compound	space group	functional	result
Ca6Ag5Al	Immm, no. 71	r2SCAN meta-GGA	electrons per atom (filled shells, Ag 4d) 9.9; band centre from the Fermi level (filled shells, Ag 4d) -4.97 eV; electrons per atom (filled shells, Al 3p) 3.4; band centre from the Fermi level (filled shells, Al 3p) -1.22 eV
NaAuThTe3	Cmcm	r2SCAN+rVV10	distance to the next valence band 0.19 eV
CdMnPuO6	P-31c	r2SCAN+U	electrons per atom (filled shells, Pu 5f) 4.7; band centre from the valence band top (filled shells, Pu 5f) -2.05 eV; electrons per atom (filled shells, O 2p) 4.7; band centre from the valence band top (filled shells, O 2p) -2.97 eV
RuPS	P21/c, no. 14	r2SCAN meta-GGA	mean electron effective mass 1.30 electron masses
Ba2Ca2P2O	I4/mmm, no. 139	r2SCAN+SOC	valence spin splitting 0.00 meV; valence spin splitting coefficient α 0.00 eV Å; conduction spin splitting 0.00 meV; conduction spin splitting coefficient α 0.00 eV Å
Ca2ZnSi	P21/m, no. 11	r2SCAN meta-GGA	nearest neighbours (Zn–Si) 2.58 Å; nearest neighbours (Ca–Zn) 3.07 Å; nearest neighbours (Ca–Si) 3.08 Å
Ba2LaCo2TaO8	P2/m	r2SCAN+U	formation energy -2.8 eV per atom
La5BiAs4	I4/mmm, no. 139	HSE06 hybrid DFT	calculated band gap with spin-orbit coupling 0.00 eV
La6Sb3AsS2	C2/m, no. 12	r2SCAN+rVV10	mean Bader charge (La) 1.60 e; mean Bader charge (Sb) -1.63 e; mean Bader charge (As) -1.75 e; mean Bader charge (S) -1.49 e
Cs3Cu2Cl7	Ccce, no. 68	r2SCAN+U+rVV10	nearest neighbours (Cu–Cl) 2.24 Å; nearest neighbours (Cs–Cl) 3.46 Å
Cu3Ag2Ga8	P2/m	r2SCAN meta-GGA	resistivity times mean free path along worst axis 14.1 ×10⁻¹⁶ Ω m²
AgZnNi2F8	C2/m	r2SCAN+U	largest spin moment within a sphere 1.72 μB
RbHgBeF6	C2, no. 5	r2SCAN meta-GGA	mean Bader basin volume (Rb) 27.4 Å³; mean Bader basin volume (Hg) 16.3 Å³; mean Bader basin volume (Be) 1.3 Å³; mean Bader basin volume (F) 16.0 Å³
WRu4Ga3	R-3m	r2SCAN meta-GGA	absorption of a small sphere in water (400 to 700 nm) 6.6 μm²/μm³; absorption of a small sphere in water (700 to 1350 nm) 3.0 μm²/μm³
Pd15CuBi4	P4/mmm, no. 123	r2SCAN meta-GGA	reflectance (450 nm) 64 %; reflectance (550 nm) 66 %; reflectance (633 nm) 66 %; reflectance (650 nm) 66 %
LaMgAl11O19	P63mc, no. 186	r2SCAN meta-GGA	volume 9 Å³ per atom